Cr2SeS3 (P3m1) | r2SCAN+rVV10 | mean phonon frequency (Cr): 271 cm-1 | mean phonon frequency (Se): 165 cm-1 | mean phonon frequency (S): 278 cm-1
orthorhombic Ca2S4Si (Pnma), at 600 K | DFT-r2SCAN | lattice thermal conductivity within one 100 nm grain (a): 1.1 W/(m K) | lattice thermal conductivity within one 100 nm grain (b): 1.6 W/(m K) | lattice thermal conductivity within one 100 nm grain (c): 2.3 W/(m K)
NaSi (C2/c) | r2SCAN + SOC | undoped Seebeck coefficient (best conducting, 900 K): 230 μV/K | undoped Seebeck coefficient (second, 900 K): -915 μV/K | undoped Seebeck coefficient (third, 900 K): -615 μV/K
cubic Ca6MnO8 (Fm-3m) | r2SCAN+U | mean on site force constant (Ca): 156 N/m | mean on site force constant (Mn): 368 N/m | mean on site force constant (O): 151 N/m